Simulation summary

crystal & symmetry & functional & result \\
\hline
BaPdGaGe2 & I-4m2 & r2SCAN & ρ × λ (worst axis) 32.8 ×10⁻¹⁶ Ω m² \\
CuNiSbSe₃ & P2₁2₁2₁ & r2SCAN & effective electron mass in the b direction 0.43 m₀; electron effective mass along a 0.44 m₀; m_e* along c 0.75 m₀ \\
LaMn3Cr4O12 & Im-3 & r2SCAN+U & mean local plus induced spin moment per Mn atom 4 μ_B; mean local plus induced spin moment per Cr atom 3 μ_B \\
La₂YCu₂Ga₂ & R3̄m & r2SCAN & real permittivity ε′ at 633 nm -8.3; imaginary dielectric function ε_2(633 nm) 21 \\